Calculated properties

Compound & Space group & System & Functional & Remark & Result & measured \\
\hline
monoclinic TaNbO₅(010) slab & P2₁/m & 9.6 Å thick film & DFT (PBEsol) & - & average nearest-neighbor distance ⟨dNN⟩ 1.878 angstrom; height difference between the highest and lowest nuclei in the film 8.586 angstrom; shortest interatomic distance d_min 1.782 angstrom & - \\
Ca2AuN & P21/m & neutral Ca vacancy (4-fold site), 32-atom cell, from the pure elements & DFT (PBEsol) & doubtful & formation enthalpy 4.52 eV & - \\
In3GaSe3S & Cm & - & PBE+D3(BJ) & - & length of lattice vector a 16.44 angstrom; b-axis lattice constant 3.920 angstrom; unit-cell parameter c 6.797 angstrom; density 5.225 g/cc; average nearest-neighbor distance ⟨dNN⟩ 2.545 angstrom; conventional-cell β 97.46 deg & - \\
trigonal CSi₇(112̄0) slab & P3m1 & 7.3 Å thick film & PET-MAD-S 1.6 (machine-learned potential) & - & γ_surf 1.02 J/m^2 & - \\
rhombohedral LiAgCl₂(112̄0) slab & R3m & 8.0 Å thick film & r2SCAN meta-GGA & - & electron affinity (EA) 3.46 eV & - \\
antifluorite sodium selenide(110) slab & - & 9.7 Å thick film & DFT (PBEsol) & - & E_vac − E_VBM 4.61 eV & - \\
rhombohedral TaSi₄C₅ & R3m & - & AM05 & - & DOS near EF (about ±0.4 eV) 0.214 states/eV per atom & - \\
rutile manganese dioxide(100) slab & - & 6.7 Å thick film & DFT (PBEsol) & not the ground state & calculated electronic band gap 0.00 eV & bulk MnO2 (β, P42/mnm): band gap = 0.26 eV \\